1. As2 Mg1 Pd7 Sb2 [C2/m], Pb_As, on 1 of 8 sublattice sites: optB88-vdW (remark: doubtful: it includes the strain energy of another functional's geometry) substitution energy 0.7 eV
2. Bi1 K2 Rb1 [P-6m2], Sr_K (next to 3 Bi and 6 K), on 1 of 12 sublattice sites: SevenNet-l3i5 (machine-learned potential) substitution energy -0.5 eV
3. Hf1 Ni1 Ru1 Sc1 [F-43m], Mn_Ru, on 1 of 8 sublattice sites: HSE06 hybrid DFT substitution energy 3.1 eV
4. Mo6 Ni1 Pt1 [P4/mmm], Re_Mo (next to 8 Mo and 4 Ni), on 1 of 24 sublattice sites: SG4 (remark: doubtful: it includes the strain energy of another functional's geometry) substitution energy -0.4 eV
5. Pt1 S1 Te3 Ti1 [P3m1], P_S, on 1 of 4 sublattice sites: DFT-LDA (remark: doubtful: it includes the strain energy of another functional's geometry) substitution energy 1.3 eV
6. Pt2In3 [P-3m1], Ir substituting for In (6-fold site), 1 in 18: r2SCAN meta-GGA (remark: doubtful) substitution energy 2.3 eV
7. Au1 Cu1 O2 [I4_122], Cd_Au, on 1 of 8 sublattice sites: DFT-LDA (remark: doubtful: it includes the strain energy of another functional's geometry) substitution energy -1.9 eV
8. α-NbPd3, Si_Pd (site 2 of 2), on 1 of 27 sublattice sites: GGA-PBEsol substitution energy 0.3 eV
9. Ga1 Mg1 [Cmcm], In_Mg, on 1 of 12 sublattice sites: mBEEF (remark: doubtful: it includes the strain energy of another functional's geometry) substitution energy 0.5 eV
10. zinc-blende gallium(III) nitride, Cu_Ga, on 1 of 16 sublattice sites: PET-OMat-S (machine-learned potential) substitution energy 4.0 eV
11. Hf2 Pt2 Sc1 [P4/mbm], Mg_Sc, on 1 of 6 sublattice sites: HSE06 hybrid DFT substitution energy 0.0 eV
12. Co1 Ir7 [Fm-3m], Pd_Co, on 1 of 4 sublattice sites: MACE-MPA-0 (machine-learned potential) substitution energy 0.4 eV
13. Al4 Ba1 Ga3 [P4/mmm], Ge_Ga (8-fold site), on 1 of 24 sublattice sites: r2SCAN meta-GGA substitution energy 0.3 eV
14. Al3 As6 B1 Ga2 [Cm], Zn_Al (site 3 of 3), on 1 of 18 sublattice sites: HSE06 hybrid DFT (remark: doubtful: it includes the strain energy of another functional's geometry) substitution energy 1.3 eV
15. Ga3 In2 Ni1 Y3 [P31m], Al_Ga, on 1 of 9 sublattice sites: GGA-PBEsol substitution energy 0.0 eV
16. LiFePO4 [Cmcm], Ga substituting for Fe, 1 in 4: r²SCAN+rVV10 (remark: doubtful: the reference from which the result counts may be unsound) substitution energy 1.0 eV
17. B2 Mo1 Nb1 [Amm2], vanadium substituting for Nb, on 1 of 7 sublattice sites: BEEF-vdW (remark: doubtful: it includes the strain energy of another functional's geometry) substitution energy 0.1 eV
18. Pb3 Sc5 [P6_3/mcm], Bi_Pb, on 1 of 12 sublattice sites: r2SCAN meta-GGA substitution energy -0.2 eV
19. rhombohedral bismuth, As_Bi, on 1 of 32 sublattice sites: HSE06 hybrid DFT substitution energy 0.2 eV
20. Cu5 Pt2 Zn1 [Pbam], Ga_Cu (site 3 of 3), on 1 of 20 sublattice sites: GGA-PBEsol substitution energy -0.9 eV
21. Mg3 Pt2 Rh1 [P-3m1], Cd_Mg (next to 4 Pt and 4 Rh), on 1 of 24 sublattice sites: PET-OMat-S (machine-learned potential) substitution energy 1.0 eV
22. MgInVO4 [Imma], Pb substituting for In, 1 in 4: GGA-PBEsol substitution energy 1.8 eV
23. B2 Ga2 In1 P5 [R3m], Te_P (site 5 of 5), on 1 of 15 sublattice sites: r2SCAN meta-GGA substitution energy 2.2 eV
24. F6 In1 La1 [Fm-3m], S_F, on 1 of 24 sublattice sites: WC (remark: doubtful: it includes the strain energy of another functional's geometry) substitution energy 4.8 eV
25. TiNi5Si [P4/mmm], Fe substituting for Ni (12-fold site), 1 in 20: GGA-PBEsol substitution energy 0.5 eV
26. B3Si [Imma], N substituting for B (site 4 of 4), 1 in 24: PET-OMat-S (machine-learned potential) substitution energy 1.9 eV
27. Ga1 Ir2 Zn1 [Fm-3m], Si_Ga, on 1 of 8 sublattice sites: GGA-PBEsol substitution energy -0.9 eV
28. Ca2 Cu4 Ga3 Mg1 [C222], Au_Cu (site 2 of 3), on 1 of 12 sublattice sites: BEEF-vdW substitution energy -0.5 eV
29. C5 Ge2 Si7 [Imm2], Sb_Ge, on 1 of 4 sublattice sites: r2SCAN meta-GGA substitution energy 1.0 eV
30. Mg2 Si1 Sn1 Sr1 [I4mm], Ga_Sn, on 1 of 5 sublattice sites: MACE-MPA-0 (machine-learned potential) substitution energy 0.1 eV
31. Cu2 La2 O5 [Pbam], As_Cu, on 1 of 8 sublattice sites: DFT-LDA (remark: doubtful: it includes the strain energy of another functional's geometry) substitution energy -0.5 eV
32. Au4 Y1 [C2/m], Cd_Au, on 1 of 24 sublattice sites: r2SCAN meta-GGA substitution energy 0.2 eV